AlTi4N3 MAX phase, geometry optimized at the r²SCAN level / GGA-PBEsol / G/A (ballistic) across (0001): 0.127 ×10¹⁵ S/m² / G/A (ballistic) across (10-10): 0.130 ×10¹⁵ S/m² / G/A (ballistic) across (11-20): 0.130 ×10¹⁵ S/m² / G/A (ballistic) across (10-11): 0.130 ×10¹⁵ S/m²
CrB-type VB / RPBE (remark: not checked against measurements) / G/A (ballistic) across (001): 0.610 ×10¹⁵ S/m² / G/A (ballistic) across (100): 0.474 ×10¹⁵ S/m² / G/A (ballistic) across (010): 0.608 ×10¹⁵ S/m² / G/A (ballistic) across (110): 0.493 ×10¹⁵ S/m² / G/A (ballistic) across (101): 0.537 ×10¹⁵ S/m² / G/A (ballistic) across (011): 0.610 ×10¹⁵ S/m²
FeB-type TiSi (space group Pnma, orthorhombic), r2SCAN-optimized geometry with lattice parameters b < c < a / HSE / G/A (ballistic) across (111): 0.220 ×10¹⁵ S/m²
ScAu2 (space group I4/mmm, tetragonal), geometry optimized at the r²SCAN level / GGA-PBEsol / G/A (ballistic) across (001): 0.422 ×10¹⁵ S/m² / G/A (ballistic) across (100): 0.448 ×10¹⁵ S/m² / G/A (ballistic) across (110): 0.487 ×10¹⁵ S/m² / G/A (ballistic) across (101): 0.462 ×10¹⁵ S/m² / G/A (ballistic) across (111): 0.481 ×10¹⁵ S/m²
Na2CdPb (space group F-43m, cubic), geometry optimized at the r²SCAN level / LAK / G/A (ballistic) across (001): 0.118 ×10¹⁵ S/m² / G/A (ballistic) across (110): 0.113 ×10¹⁵ S/m² / G/A (ballistic) across (111): 0.111 ×10¹⁵ S/m²
BiPtSe (space group P213, cubic), geometry optimized at the r²SCAN level / LAK / G/A (ballistic) across (001): 0.357 ×10¹⁵ S/m² / G/A (ballistic) across (110): 0.332 ×10¹⁵ S/m² / G/A (ballistic) across (111): 0.341 ×10¹⁵ S/m²
Pt2Al3 (space group P-3m1, trigonal) / RPBE (remark: not checked against measurements) / G/A (ballistic) across (0001): 0.323 ×10¹⁵ S/m² / G/A (ballistic) across (10-10): 0.474 ×10¹⁵ S/m² / G/A (ballistic) across (11-20): 0.474 ×10¹⁵ S/m² / G/A (ballistic) across (10-11): 0.434 ×10¹⁵ S/m² / direction-averaged specific Sharvin conductance: 0.429 ×10¹⁵ S/m²
Lu2Pd2Pb (space group P4/mbm, tetragonal), geometry optimized at the r²SCAN level / GGA-PBEsol / G/A (ballistic) across (001): 0.556 ×10¹⁵ S/m² / G/A (ballistic) across (100): 0.433 ×10¹⁵ S/m² / G/A (ballistic) across (110): 0.431 ×10¹⁵ S/m² / G/A (ballistic) across (101): 0.592 ×10¹⁵ S/m² / G/A (ballistic) across (111): 0.596 ×10¹⁵ S/m²
CaPtSb (space group Pnma, orthorhombic), r²SCAN geometry, b < a < c setting / LAK / G/A (ballistic) across (111): 0.437 ×10¹⁵ S/m²
La5Pb3As (space group P63/mcm, hexagonal), geometry optimized at the r²SCAN level / LAK (remark: its Fermi surface is small, so slight doping could change this greatly) / G/A (ballistic) across (0001): 0.0297 ×10¹⁵ S/m² / G/A (ballistic) across (10-10): 0.0244 ×10¹⁵ S/m² / G/A (ballistic) across (11-20): 0.0246 ×10¹⁵ S/m² / G/A (ballistic) across (10-11): 0.0281 ×10¹⁵ S/m²
TiB (space group Pnma, orthorhombic), r2SCAN-optimized geometry with lattice parameters b < c < a / GGA-PBEsol / G/A (ballistic) across (001): 0.558 ×10¹⁵ S/m² / G/A (ballistic) across (100): 0.519 ×10¹⁵ S/m² / G/A (ballistic) across (010): 1.02 ×10¹⁵ S/m² / G/A (ballistic) across (110): 0.944 ×10¹⁵ S/m² / G/A (ballistic) across (101): 0.536 ×10¹⁵ S/m² / G/A (ballistic) across (011): 0.898 ×10¹⁵ S/m²
η2-CuAl / r²SCAN (remark: not checked against measurements) / G/A (ballistic) across (111): 0.631 ×10¹⁵ S/m² / direction-averaged specific Sharvin conductance: 0.612 ×10¹⁵ S/m²
Sr3Rh8B6 (space group Fmmm, orthorhombic), relaxed using the r2SCAN functional, a the shortest axis and c the longest / r²SCAN with spin–orbit coupling / G/A (ballistic) across (001): 0.314 ×10¹⁵ S/m² / G/A (ballistic) across (100): 0.344 ×10¹⁵ S/m² / G/A (ballistic) across (010): 0.294 ×10¹⁵ S/m² / G/A (ballistic) across (110): 0.328 ×10¹⁵ S/m² / G/A (ballistic) across (101): 0.352 ×10¹⁵ S/m² / G/A (ballistic) across (011): 0.334 ×10¹⁵ S/m²
Re7B3 (space group P63mc, hexagonal), geometry optimized at the r²SCAN level / HSE / G/A (ballistic) across (0001): 0.498 ×10¹⁵ S/m² / G/A (ballistic) across (10-10): 0.435 ×10¹⁵ S/m² / G/A (ballistic) across (11-20): 0.431 ×10¹⁵ S/m² / G/A (ballistic) across (10-11): 0.484 ×10¹⁵ S/m²
PdBi (space group P63/mmc), r2SCAN structure / LAK / G/A (ballistic) across (0001): 0.703 ×10¹⁵ S/m² / G/A (ballistic) across (10-10): 0.734 ×10¹⁵ S/m² / G/A (ballistic) across (11-20): 0.761 ×10¹⁵ S/m² / G/A (ballistic) across (10-11): 0.717 ×10¹⁵ S/m²
In4PbBi3 (space group I4/mcm, tetragonal), geometry optimized at the r²SCAN level / r²SCAN with spin–orbit coupling (remark: without dispersion, so weakly bound layers or chains may lie too far apart) / G/A (ballistic) across (001): 0.143 ×10¹⁵ S/m² / G/A (ballistic) across (100): 0.239 ×10¹⁵ S/m² / G/A (ballistic) across (110): 0.227 ×10¹⁵ S/m² / G/A (ballistic) across (101): 0.218 ×10¹⁵ S/m² / G/A (ballistic) across (111): 0.216 ×10¹⁵ S/m²
inverse perovskite La3InN, geometry optimized at the r²SCAN level / r²SCAN (remark: without dispersion, so weakly bound layers or chains may lie too far apart) / G/A (ballistic) across (001): 0.285 ×10¹⁵ S/m² / G/A (ballistic) across (110): 0.304 ×10¹⁵ S/m² / G/A (ballistic) across (111): 0.314 ×10¹⁵ S/m²
Ti3AlC2 (space group P63/mmc) / TASK (remark: not checked against measurements) / G/A (ballistic) across (0001): 0.166 ×10¹⁵ S/m² / G/A (ballistic) across (10-10): 0.448 ×10¹⁵ S/m² / G/A (ballistic) across (11-20): 0.434 ×10¹⁵ S/m² / G/A (ballistic) across (10-11): 0.445 ×10¹⁵ S/m² / direction-averaged specific Sharvin conductance: 0.369 ×10¹⁵ S/m²
SrPtSi (space group P213, cubic), geometry optimized at the r²SCAN level / r²SCAN with spin–orbit coupling / G/A (ballistic) across (001): 0.164 ×10¹⁵ S/m² / G/A (ballistic) across (110): 0.178 ×10¹⁵ S/m² / G/A (ballistic) across (111): 0.186 ×10¹⁵ S/m²
alpha-BaAl2Ge2, r²SCAN geometry, b < a < c setting / r²SCAN (remark: its Fermi surface is small, so slight doping could change this greatly) / G/A (ballistic) across (001): 0.0150 ×10¹⁵ S/m² / G/A (ballistic) across (100): 0.0236 ×10¹⁵ S/m² / G/A (ballistic) across (010): 0.0390 ×10¹⁵ S/m² / G/A (ballistic) across (110): 0.0371 ×10¹⁵ S/m² / G/A (ballistic) across (101): 0.0210 ×10¹⁵ S/m² / G/A (ballistic) across (011): 0.0369 ×10¹⁵ S/m²
LuIr3B2 (space group P6/mmm, hexagonal), geometry optimized at the r²SCAN level / r²SCAN / G/A (ballistic) across (0001): 0.664 ×10¹⁵ S/m² / G/A (ballistic) across (10-10): 0.341 ×10¹⁵ S/m² / G/A (ballistic) across (11-20): 0.343 ×10¹⁵ S/m² / G/A (ballistic) across (10-11): 0.605 ×10¹⁵ S/m²
AuGa (space group Pnma, orthorhombic), r²SCAN geometry, b < a < c setting / LAK / G/A (ballistic) across (111): 0.569 ×10¹⁵ S/m²
RuB2 (space group Pmmn), r2SCAN structure, axes a < c < b / HSE / G/A (ballistic) across (001): 0.263 ×10¹⁵ S/m² / G/A (ballistic) across (100): 0.238 ×10¹⁵ S/m² / G/A (ballistic) across (010): 0.443 ×10¹⁵ S/m² / G/A (ballistic) across (110): 0.296 ×10¹⁵ S/m² / G/A (ballistic) across (101): 0.265 ×10¹⁵ S/m² / G/A (ballistic) across (011): 0.358 ×10¹⁵ S/m²
TiRhSi (space group Pnma, orthorhombic), r²SCAN geometry, b < a < c setting / r²SCAN / G/A (ballistic) across (111): 0.489 ×10¹⁵ S/m²
SrPt3Al2 (space group P6/mmm) / LAK (remark: not checked against measurements; the lattice has imaginary phonons at 295 K in one or more functionals) / G/A (ballistic) across (0001): 0.765 ×10¹⁵ S/m² / G/A (ballistic) across (10-10): 0.266 ×10¹⁵ S/m² / G/A (ballistic) across (11-20): 0.281 ×10¹⁵ S/m² / G/A (ballistic) across (10-11): 0.648 ×10¹⁵ S/m² / direction-averaged specific Sharvin conductance: 0.490 ×10¹⁵ S/m²
BiReO4 (space group Cmcm), r2SCAN structure, axes a < c < b / LAK / G/A (ballistic) across (111): 0.438 ×10¹⁵ S/m²
MgAl2 (space group I41/amd, tetragonal) / TASK (remark: not checked against measurements) / G/A (ballistic) across (001): 0.806 ×10¹⁵ S/m² / G/A (ballistic) across (100): 0.907 ×10¹⁵ S/m² / G/A (ballistic) across (110): 0.939 ×10¹⁵ S/m² / G/A (ballistic) across (101): 0.904 ×10¹⁵ S/m² / G/A (ballistic) across (111): 0.937 ×10¹⁵ S/m² / direction-averaged specific Sharvin conductance: 0.886 ×10¹⁵ S/m²
eta-TiNi3, geometry optimized at the r²SCAN level / LAK / G/A (ballistic) across (0001): 0.167 ×10¹⁵ S/m² / G/A (ballistic) across (10-10): 0.111 ×10¹⁵ S/m² / G/A (ballistic) across (11-20): 0.112 ×10¹⁵ S/m² / G/A (ballistic) across (10-11): 0.126 ×10¹⁵ S/m²
C49 TiSi2 / r²SCAN (remark: not checked against measurements) / G/A (ballistic) across (111): 0.375 ×10¹⁵ S/m² / direction-averaged specific Sharvin conductance: 0.330 ×10¹⁵ S/m²
ZrPdSb (space group Pnma, orthorhombic), r²SCAN geometry, b < a < c setting / r²SCAN / G/A (ballistic) across (111): 0.254 ×10¹⁵ S/m²
LuCu5 (space group F-43m, cubic), geometry optimized at the r²SCAN level / HSE / G/A (ballistic) across (001): 0.596 ×10¹⁵ S/m² / G/A (ballistic) across (110): 0.633 ×10¹⁵ S/m² / G/A (ballistic) across (111): 0.610 ×10¹⁵ S/m²
ilmenite-type AgBiO3, geometry optimized at the r²SCAN level / r²SCAN with spin–orbit coupling (remark: its Fermi surface is small, so slight doping could change this greatly) / G/A (ballistic) across (0001): 0.0428 ×10¹⁵ S/m² / G/A (ballistic) across (10-10): 0.0383 ×10¹⁵ S/m² / G/A (ballistic) across (11-20): 0.0384 ×10¹⁵ S/m² / G/A (ballistic) across (10-11): 0.0394 ×10¹⁵ S/m²